Simulation summary

Ga diffusion along the coincidence interface of Rh(111) with Al-terminated α-Al2O3(0001), matched at 3:1 surface cells, rotated by 30°, Al2O3 strained by -2.2% and -2.2% by GGA-PBEsol (remark: the same calculation in r2SCAN missed its lab check; an idealized interface; the cell's two interfaces act on each other across the thin layer) => energy of substitutional Ga relative to the lowest-energy Ga configuration there 0.00 eV, relative energy of the substitutional Ga–vacancy pair on Rh sites, referenced to the most stable Ga state there 0.43 eV